First-principles data

Formula  Case  Functional  Average DOS within approximately ±0.2 eV of the Fermi level [states/eV per atom]
TiRuIrAl  (110)-oriented slab, thickness of about 11 Å, with substitution of the outermost Al by Tl  r2SCAN  0.549